Computed values

MeSH adsorbed on bare anatase TiO2(101), non-dissociative adsorption, θ = 0.86 nm⁻² by ωB97M-V//r²SCAN+rVV10 (remark: not checked against measurements) → adsorption energy (negative if bound) -0.94 eV
SiH3(NMe2) adsorbed on bare hexagonal La2O3(0001), non-dissociative adsorption, θ = 0.83 nm⁻² by rev-vdW-DF2//r²SCAN+rVV10 (remark: not checked against measurements) → adsorption energy (negative if bound) -0.97 eV
AsMe3 adsorbed on α-cristobalite SiO2(101) with 4.9 single silanols per nm², non-dissociative adsorption, θ = 0.61 nm⁻² by RPBE-D3//r²SCAN+rVV10 (remark: the same calculation in r2SCAN+rVV10 missed its lab check) → adsorption energy (negative if bound) -0.52 eV
CH3CCH adsorbed on Si-terminated PtSi(011) (axes b < a < c) by rev-vdW-DF2 (remark: this method missed its lab check) → adsorption energy (negative if bound) -2.24 eV, formation energy (against CH4(g) and H2(g)) 2.60 eV
trimethyl(pyrrolidino)silane adsorbed on amorphous Si3N4 with 4.3 NH2 and 4.3 NH per nm², coverage 0.86 per nm², intact by HSE06-D3//r²SCAN+rVV10 (remark: not checked against measurements; one small patch, and a learned potential made the glass; the surface is metastable, as it has a lower form) → adsorption energy (negative if bound) -0.94 eV
H2O adsorbed on Rh(211) by RPBE//rev-vdW-DF2 (remark: the same calculation in rev-vdW-DF2 missed its lab check) → adsorption energy (negative if bound) -0.23 eV
adsorbed NO on a fluorinated α-Al2O3 (0001) surface carrying 15.3 bridging F atoms per nm², non-dissociative adsorption, θ = 0.73 nm⁻² by rev-vdW-DF2//r²SCAN+rVV10 (remark: not checked against measurements) → adsorption energy (negative if bound) -0.10 eV
Ru(EtCp)2 adsorbed on Ru(10-15) precovered with 1.2 (EtCp) per nm², periodic surface cell of 1.69 square nanometres by r²SCAN+rVV10//rev-vdW-DF2 (remark: the same calculation in rev-vdW-DF2 missed its lab check on clean surfaces; an adsorbed state may be short-lived) → adsorption energy (negative if bound) -2.60 eV, change in adsorption energy from the clean surface (positive if weaker) 1.04 eV